Ba2Pd6SiB (R-3m) / DFT (r2SCAN) / number of 2p electrons per boron atom in filled states 2.6 / occupied B 2p band centre relative to E_F -3.73 eV
Ti3Ni3PdAs4 (Pm) / DFT (r2SCAN) / plasma energy ħω_p 0.96 eV / rms electron group velocity at E_F 1.64 ×10⁵ m/s / interconnect figure of merit ρλ 93.7 ×10⁻¹⁶ Ω m² / ħω_p,min 0.76 eV / max. plasma freq. 1.06 eV / ρ_0λ along the best axis 72.2 ×10⁻¹⁶ Ω m²
FrZnNiF6 (Imma) / r²SCAN+U shifted to the HSE06 gap / n_a(589 nm) 1.79 / refractive index n_b at 589 nm 1.65 / refractive index along the c axis at 589 nm 1.79
C6H13N3O2S (P-1) / r²SCAN+rVV10 / number of 2p electrons per nitrogen atom in filled states 3.7 / centre of gravity of the occupied N 2p states with respect to the top of the valence band -4.55 eV / number of 3p electrons per sulfur atom in filled states 2.6 / centre of gravity of the occupied S 3p states with respect to the top of the valence band -4.42 eV